Computed values

According to MACE-MPA-0 (machine-learned potential), rhombohedral Al1 Ga1 In1 O6 Sc1 [R3] (+3% biaxial strain in the (0001) plane, other dimensions held) has a strain energy of 26.84 meV/atom and a direction-averaged in-plane stress σ_ip (positive for tension) of 12.27 GPa.

At the GGA-PBEsol level, beta-gallium(III) oxide [C2/m] (+2% uniaxial strain along [010]) shows a strain energy of 3.293 meV/atom and a tension-positive uniaxial stress of 4.889 GPa.

According to SevenNet-0 (machine-learned potential), Ce2SnSiO8 [I-4m2] (+2% biaxial strain in the (110) plane, other dimensions held) has a strain energy of 11.34 meV/atom and a direction-averaged in-plane stress σ_ip (positive for tension) of 6.178 GPa.

At the Stillinger-Weber (force field) level, trigonal Se1 Te2 Zn3 [P3m1] (+2% biaxial strain in the (0001) plane) shows a strain energy of 7.531 meV/atom and a direction-averaged in-plane stress σ_ip (positive for tension) of 2.152 GPa.

At the rigid-ion Morse (force field) level, rhombohedral Mg1 Ni1 O6 Ti2 [R3] (+2% biaxial strain in the (0001) plane) shows a strain energy of 10.38 meV/atom and a direction-averaged in-plane stress σ_ip (positive for tension) of 7.724 GPa.

According to MACE-MPA-0 (machine-learned potential), orthorhombic Co2 Fe4 Mn1 [Fmm2] (+1.6% biaxial strain in the (001) plane) has a strain energy of 6.272 meV/atom and a direction-averaged in-plane stress σ_ip (positive for tension) of 5.275 GPa.

According to PBE+D3(BJ), 4H-silicon carbide (-0.5% biaxial strain in the (10-10) plane) has a strain energy of 0.880 meV/atom and a direction-averaged in-plane stress σ_ip (positive for tension) of -2.730 GPa.

According to SevenNet-l3i5 (machine-learned potential), rhombohedral Fe1 Mg1 O3 [R-3] (-2% biaxial strain in the (0001) plane) has a strain energy of 4.658 meV/atom and a direction-averaged in-plane stress σ_ip (positive for tension) of -1.789 GPa.

At the r²SCAN level, tetragonal Cs1 F6 Rb2 Sc1 [I4/m] (-1.2% biaxial strain in the (110) plane) shows a strain energy of 1.633 meV/atom and a direction-averaged in-plane stress σ_ip (positive for tension) of -0.853 GPa.

At the GGA-PBEsol level, rhombohedral ordered In0.75Al0.25P0.5Sb0.5 [R3m] (+1% uniaxial strain along [11-20], other dimensions held) shows a strain energy of 0.651 meV/atom and a tension-positive uniaxial stress of 0.809 GPa.

According to GFN1-xTB (tight binding), Ti2TaVC4 [C2/m] (-4.5% biaxial strain in the (001) plane, other dimensions held) has a strain energy of 88.30 meV/atom and a direction-averaged in-plane stress σ_ip (positive for tension) of -41.43 GPa.

At the GGA-PBE level, orthorhombic Au1 K1 S5 [Ibam] (+1.2% shear strain between [010] and [001]) shows a strain energy of 0.047 meV/atom and a τ of 0.052 GPa.

According to PET-OMat-S (machine-learned potential), Ga2NP [P3m1] (-1.5% uniaxial strain along [11-20]) has a strain energy of 1.698 meV/atom and a tension-positive uniaxial stress of -2.268 GPa.

At the SevenNet-0 (machine-learned potential) level, tetragonal ordered Hf0.5Zr0.5O2 [P-4m2] (+3% uniaxial strain along [110]) shows a strain energy of 12.33 meV/atom and a tension-positive uniaxial stress of 11.60 GPa.

According to GGA-PBEsol, LaIr3GeSi [P6/mmm] (-4.5% biaxial strain in the (0001) plane, other dimensions held) has a strain energy of 113.3 meV/atom and a direction-averaged in-plane stress σ_ip (positive for tension) of -26.26 GPa.

According to PET-OMat-S (machine-learned potential), Ru3Co6Cu5 [P3m1] (+1% uniaxial strain along [0001], other dimensions held) has a strain energy of 1.108 meV/atom and a tension-positive uniaxial stress of 2.921 GPa.

According to PET-MAD-S 1.6+D3(BJ) (machine-learned potential), monoclinic ordered Ge0.5Si0.5O2 [P2_1/c] (+1.5% uniaxial strain along [001]) has a strain energy of 2.095 meV/atom and a tension-positive uniaxial stress of 5.258 GPa.

According to LDA, HfZr2S6 [P-3m1] (-1.2% biaxial strain in the (10-10) plane) has a strain energy of 3.156 meV/atom and a direction-averaged in-plane stress σ_ip (positive for tension) of -2.279 GPa.

According to MACE-MPA-0 (machine-learned potential), rhombohedral Cu7 Mo6 [R-3m] (+2% biaxial strain in the (0001) plane) has a strain energy of 12.97 meV/atom and a direction-averaged in-plane stress σ_ip (positive for tension) of 7.387 GPa.

According to rigid-ion Morse (force field), orthorhombic Ge1 O6 Si2 [C222] (-2% biaxial strain in the (001) plane) has a strain energy of 4.957 meV/atom and a direction-averaged in-plane stress σ_ip (positive for tension) of -2.686 GPa.

According to PET-MAD-S 1.6 (machine-learned potential), orthorhombic Ag2 Al2 Cu1 [Immm] (-0.5% biaxial strain in the (001) plane) has a strain energy of 0.370 meV/atom and a direction-averaged in-plane stress σ_ip (positive for tension) of -0.752 GPa.

At the GGA-PBE level, a freestanding sheet of lead monoxide (PbO) (+1% biaxial strain in its plane) shows a strain energy of 1.150 meV/atom and a mean in-plane 2D stress (positive = tensile) of 0.512 N/m.

According to PET-OMat-S (machine-learned potential), trigonal C3 Ge4 Sn1 [P3m1] (+1% biaxial strain in the (0001) plane) has a strain energy of 1.972 meV/atom and a direction-averaged in-plane stress σ_ip (positive for tension) of 1.932 GPa.

At the PET-OMat-S (machine-learned potential) level, a sheet of CdZnF4 (+3.6% uniaxial strain along a shortest lattice vector, other dimensions held) shows a strain energy of 5.313 meV/atom and a uniaxial stress as force per unit width (positive for tension) of 1.414 N/m.